Calculated properties

Formula & Space group & System & Functional & Remark & Result & experiment \\
\hline
Cs$_{2}$CaThSe$_{4}$ & P2/m & - & PBEsol & - & volume 33.3 Å3/atom & - \\
ordered Al$_{0.25}$Ga$_{0.75}$Sb & P$\bar{4}$3m & - & LDA & doubtful: it includes the strain energy of another functional's geometry & mixing enthalpy with respect to F$\bar{4}$3m GaSb and F$\bar{4}$3m AlSb 4.270 meV/atom & - \\
Pt4AgTiCu4 & Pmmm & at 5 GPa & EAM (force field) & without LO-TO splitting & highest optical phonon frequency at Γ 274 1/cm & - \\
TaN & Pm$\bar{3}$m & - & r2SCAN & - & crystal density 12.79 g/cm³; mean nearest-neighbour distance 2.117 Å; a-axis lattice constant 4.235 Å; Ta-site bond length averaged over the 4 nearest neighbours 2.117 Å & TaN (phase not stated): density = 14.4 g/cm³ \\
BaSrPCl & R3m & - & HSE06 & doubtful & hole eff. mass (directional harmonic avg.) 1.013 m0 & - \\
YPtAu$_{2}$ & I4/mmm & - & rev-vdW-DF2 & - & density of states N(E) averaged over approximately E$_{F}$ ± 0.2 eV 0.359 states/eV per atom; average v$_{F}$ 6.235 10⁵ m/s & - \\
orthorhombic ZnGeN2 & Pna21 & +2% uniaxial strain along [100], other dimensions held & HSE06 & - & calculated E$_{gap}$ 3.16 eV & unstrained ZnGeN2 (orthorhombic, Pna21): band gap = 3.3 eV \\
LaMoN$_{3}$ & Ama2 & - & WC & - & calculated minimum direct band gap 1.005 eV & - \\
TlPd$_{5}$As & P4/mmm & - & PET-OMat-S (machine-learned potential) & - & volume 17.0 Å3/atom & - \\
Rb$_{2}$CdO$_{2}$ & I4/mmm & - & PBEsol & - & electron effective mass 0.64 m0 & - \\
Na$_{4}$AgCl$_{5}$ & R$\bar{3}$m & - & r2SCAN & - & calculated E$_{gap}$ 3.64 eV & - \\
CaS$_{3}$ & Aea2 & - & HSE06 & - & hole eff. mass (directional harmonic avg.) 0.709 m0 & - \\
InGa2B2As5 & R3m & at 3 GPa & PBEsol & without LO-TO splitting & highest optical phonon frequency at Γ 646 1/cm & - \\
InAlCl6 & C2 & +1% biaxial strain in the (001) plane & HSE06+D3 & without LO-TO splitting & highest optical phonon frequency at Γ 374 1/cm & - \\
VRh & Cmmm & biaxially strained by +4.5% in the (100) plane & SevenNet-0 (machine-learned potential) & without LO-TO splitting & highest optical phonon frequency at Γ 278 1/cm & - \\
BaZnPt$_{2}$O$_{6}$ & Amm2 & - & MACE-MPA-0 (machine-learned potential) & - & volume 12.7 Å3/atom & - \\